DFT results

DFT-PBE predicts that Cr₃FeB₂ [Fdd2] has a modulus of rigidity of 197 GPa and a Young's modulus E of 483 GPa.